{"formula": "Cu₆SiO₈", "sg": "F4̄3m", "xc": "HSE", "density [g/cm³]": 4.075, "mean distance to the nearest neighbour [Å]": 1.813, "lattice constant a [Å]": 9.568, "mean distance from the Cu site to its 2 nearest neighbours [Å]": 1.901}
{"formula": "V₃O₄Se₂", "sg": "P3m1", "xc": "rVV10", "density [g/cm³]": 5.285, "mean distance to the nearest neighbour [Å]": 2.170, "lattice constant a [Å]": 2.867, "lattice constant c [Å]": 16.54, "mean distance from the O site to its 3 nearest neighbours [Å]": 2.004}
{"formula": "SnZnSeTe", "sg": "Amm2", "xc": "r2SCAN+rVV10", "density [g/cm³]": 6.063, "mean distance to the nearest neighbour [Å]": 2.719, "lattice constant a [Å]": 4.244, "lattice constant b [Å]": 4.045, "lattice constant c [Å]": 12.47, "mean distance from the Zn site to its 5 nearest neighbours [Å]": 2.915}
{"formula": "FeSr₂BaO₅", "sg": "Immm", "case": "ferromagnetic (001) sheets with alternating magnetization", "xc": "GGA-PBEsol", "density [g/cm³]": 5.831, "mean distance to the nearest neighbour [Å]": 2.141}
{"formula": "magnesium arsenide", "sg": "C2/m", "xc": "HSE", "density [g/cm³]": 3.403, "mean distance to the nearest neighbour [Å]": 2.607, "lattice constant a [Å]": 16.20, "lattice constant b [Å]": 4.112, "lattice constant c [Å]": 9.964, "β of the conventional cell [°]": 100.7, "observed": "Mg3As2 (phase not stated): density 3.15 g/cm³ (298 K)"}
{"formula": "Si₂S₃Se", "sg": "P1", "case": "chemically ordered, P1", "xc": "HSE06+D3", "density [g/cm³]": 2.352, "mean distance to the nearest neighbour [Å]": 2.150, "lattice constant a [Å]": 6.516, "lattice constant b [Å]": 6.526, "lattice constant c [Å]": 7.939}
{"formula": "LaAg₂NaP₂", "sg": "P3̄m1", "xc": "r²SCAN", "density [g/cm³]": 5.786, "mean distance to the nearest neighbour [Å]": 2.710, "lattice constant a [Å]": 4.348, "lattice constant c [Å]": 7.705, "mean distance from the Ag site to its 7 nearest neighbours [Å]": 2.857}
{"formula": "HfV2N", "sg": "Cmmm", "xc": "r²SCAN", "density [g/cm³]": 9.328, "mean distance to the nearest neighbour [Å]": 2.065, "lattice constant a [Å]": 4.497, "lattice constant b [Å]": 7.975, "lattice constant c [Å]": 2.922, "mean distance from the V site to its 2 nearest neighbours [Å]": 2.003}